{"compound": "gaseous LaCl3(CO)", "system": "name: carbonyltrichlorolanthanum", "method": "G0W0@ωB97X-D3(BJ)//ωB97X-D3(BJ)", "remark": "not checked against measurements", "IE of occupied level 1, numbered from the top with degenerate levels merged [eV]": 11.2, "IE of occupied level 2, numbered from the top with degenerate levels merged [eV]": 11.6, "IE of occupied level 3, numbered from the top with degenerate levels merged [eV]": 12.1, "IE of occupied level 4, numbered from the top with degenerate levels merged [eV]": 16.1, "IE of occupied level 5, numbered from the top with degenerate levels merged [eV]": 18.4, "IE of occupied level 6, numbered from the top with degenerate levels merged [eV]": 21.1}
{"compound": "gaseous CoS", "system": "name: cobalt monosulfide", "method": "G0W0@ωB97X-D3(BJ)//ωB97X-D3(BJ)", "remark": "not checked against measurements", "IE of occupied level 1, numbered from the top with degenerate levels merged [eV]": 8.6, "IE of occupied level 2, numbered from the top with degenerate levels merged [eV]": 8.8, "IE of occupied level 3, numbered from the top with degenerate levels merged [eV]": 9.1, "IE of occupied level 4, numbered from the top with degenerate levels merged [eV]": 9.1, "IE of occupied level 5, numbered from the top with degenerate levels merged [eV]": 9.5, "IE of occupied level 6, numbered from the top with degenerate levels merged [eV]": 9.8}
{"compound": "gaseous Al(SH)2", "system": "name: bis(sulfanyl)aluminium", "method": "G0W0@ωB97X-D3(BJ)//ωB97X-D3(BJ)", "remark": "not checked against measurements", "IE of occupied level 1, numbered from the top with degenerate levels merged [eV]": 8.3, "IE of occupied level 2, numbered from the top with degenerate levels merged [eV]": 9.9, "IE of occupied level 3, numbered from the top with degenerate levels merged [eV]": 10.6, "IE of occupied level 4, numbered from the top with degenerate levels merged [eV]": 11.1, "IE of occupied level 5, numbered from the top with degenerate levels merged [eV]": 11.5, "IE of occupied level 6, numbered from the top with degenerate levels merged [eV]": 12.5}
{"compound": "gaseous n-C4F9", "system": "name: nonafluorobutyl radical", "method": "G0W0@ωB97X-D3(BJ)//ωB97X-D3(BJ)", "remark": "not checked against measurements", "IE of occupied level 1, numbered from the top with degenerate levels merged [eV]": 10.5, "IE of occupied level 2, numbered from the top with degenerate levels merged [eV]": 13.7, "IE of occupied level 3, numbered from the top with degenerate levels merged [eV]": 15.3, "IE of occupied level 4, numbered from the top with degenerate levels merged [eV]": 16.0, "IE of occupied level 5, numbered from the top with degenerate levels merged [eV]": 16.2, "IE of occupied level 6, numbered from the top with degenerate levels merged [eV]": 16.5}
{"compound": "gaseous S(NEtMe)2", "system": "name: bis(ethylmethylamido)sulfur", "method": "G0W0@ωB97X-D3(BJ)//ωB97X-D3(BJ)", "IE of occupied level 1, numbered from the top with degenerate levels merged [eV]": 8.3, "IE of occupied level 2, numbered from the top with degenerate levels merged [eV]": 8.6, "IE of occupied level 3, numbered from the top with degenerate levels merged [eV]": 9.4, "IE of occupied level 4, numbered from the top with degenerate levels merged [eV]": 11.7, "IE of occupied level 5, numbered from the top with degenerate levels merged [eV]": 12.6, "IE of occupied level 6, numbered from the top with degenerate levels merged [eV]": 12.9}
{"compound": "gaseous WCl5(OH)", "system": "name: pentachloro(hydroxo)tungsten", "method": "G0W0@ωB97X-D3(BJ)//ωB97X-D3(BJ)", "remark": "not checked against measurements", "IE of occupied level 1, numbered from the top with degenerate levels merged [eV]": 11.1, "IE of occupied level 2, numbered from the top with degenerate levels merged [eV]": 11.7, "IE of occupied level 3, numbered from the top with degenerate levels merged [eV]": 12.0, "IE of occupied level 4, numbered from the top with degenerate levels merged [eV]": 12.2, "IE of occupied level 5, numbered from the top with degenerate levels merged [eV]": 12.6, "IE of occupied level 6, numbered from the top with degenerate levels merged [eV]": 13.5}
{"compound": "gaseous TiF3", "system": "name: titanium trifluoride", "method": "G0W0@ωB97X-D3(BJ)//ωB97X-D3(BJ)", "remark": "not checked against measurements", "IE of occupied level 1, numbered from the top with degenerate levels merged [eV]": 9.7, "IE of occupied level 2, numbered from the top with degenerate levels merged [eV]": 15.2, "IE of occupied level 3, numbered from the top with degenerate levels merged [eV]": 15.5, "IE of occupied level 4, numbered from the top with degenerate levels merged [eV]": 16.3, "IE of occupied level 5, numbered from the top with degenerate levels merged [eV]": 36.1}
{"compound": "gaseous P(OH)3", "system": "name: trihydroxyphosphine", "method": "G0W0@ωB97X-D3(BJ)//ωB97X-D3(BJ)", "IE of occupied level 1, numbered from the top with degenerate levels merged [eV]": 10.0, "IE of occupied level 2, numbered from the top with degenerate levels merged [eV]": 12.2, "IE of occupied level 3, numbered from the top with degenerate levels merged [eV]": 13.3, "IE of occupied level 4, numbered from the top with degenerate levels merged [eV]": 14.1, "IE of occupied level 5, numbered from the top with degenerate levels merged [eV]": 15.1, "IE of occupied level 6, numbered from the top with degenerate levels merged [eV]": 15.7}
{"compound": "gaseous Ir(O)H2", "system": "name: dihydridooxoiridium", "method": "G0W0@ωB97X-D3(BJ)//ωB97X-D3(BJ)", "remark": "not checked against measurements", "IE of occupied level 1, numbered from the top with degenerate levels merged [eV]": 9.4, "IE of occupied level 2, numbered from the top with degenerate levels merged [eV]": 9.7, "IE of occupied level 3, numbered from the top with degenerate levels merged [eV]": 9.9, "IE of occupied level 4, numbered from the top with degenerate levels merged [eV]": 10.1, "IE of occupied level 5, numbered from the top with degenerate levels merged [eV]": 10.6, "IE of occupied level 6, numbered from the top with degenerate levels merged [eV]": 12.7}
{"compound": "gaseous PtI2", "system": "name: platinum diiodide", "method": "G0W0@ωB97X-D3(BJ)//ωB97X-D3(BJ)", "remark": "not checked against measurements", "IE of occupied level 1, numbered from the top with degenerate levels merged [eV]": 9.5, "IE of occupied level 2, numbered from the top with degenerate levels merged [eV]": 9.8, "IE of occupied level 3, numbered from the top with degenerate levels merged [eV]": 9.8, "IE of occupied level 4, numbered from the top with degenerate levels merged [eV]": 9.9, "IE of occupied level 5, numbered from the top with degenerate levels merged [eV]": 10.1, "IE of occupied level 6, numbered from the top with degenerate levels merged [eV]": 10.7}
{"compound": "gaseous ScCl3(NMe3)", "system": "name: trichloro(trimethylamine)scandium", "method": "G0W0@ωB97X-D3(BJ)//ωB97X-D3(BJ)", "remark": "not checked against measurements", "IE of occupied level 1, numbered from the top with degenerate levels merged [eV]": 11.0, "IE of occupied level 2, numbered from the top with degenerate levels merged [eV]": 11.4, "IE of occupied level 3, numbered from the top with degenerate levels merged [eV]": 11.6, "IE of occupied level 4, numbered from the top with degenerate levels merged [eV]": 11.7, "IE of occupied level 5, numbered from the top with degenerate levels merged [eV]": 12.0, "IE of occupied level 6, numbered from the top with degenerate levels merged [eV]": 12.6}
{"compound": "gaseous LaCl2", "system": "name: lanthanum dichloride", "method": "G0W0@ωB97X-D3(BJ)//ωB97X-D3(BJ)", "remark": "not checked against measurements", "IE of occupied level 1, numbered from the top with degenerate levels merged [eV]": 6.1, "IE of occupied level 2, numbered from the top with degenerate levels merged [eV]": 11.2, "IE of occupied level 3, numbered from the top with degenerate levels merged [eV]": 11.4, "IE of occupied level 4, numbered from the top with degenerate levels merged [eV]": 11.7, "IE of occupied level 5, numbered from the top with degenerate levels merged [eV]": 11.9, "IE of occupied level 6, numbered from the top with degenerate levels merged [eV]": 23.0}